First-principles data

Compound & Case & Theory & Remark & Al 2p3/2 relative binding energy (substrate line set to zero) [eV] \\
\hline
AlN(0001) with 3/4 ML of F (1 ML = one per top-layer Al atom) & surface Al atom (bonded to 3 N, and to Cl of the adsorbate; 1.8 Å below the adsorbate-free surface's top heavy atom; one of 2 alike) beside intact adsorbed BCl3, adsorbed at a surface density of 1.00 × 10¹⁴ per cm² & PBEsol ΔSCF on r2SCAN+rVV10 geometries & its lab check passed, but had no case like this; the slab has an unscreened polarization field; the slab's own field lowers the top's lines by roughly 0.55 eV against the substrate's; a bond of the surface opens & 0.25 \\